Simulation summary

rhombohedral RbScTe<sub>2</sub> (R-3m), (11-20) slab, 10.6 Å thick film by r2SCAN+D3(BJ)-ATM -> EA 3.06 eV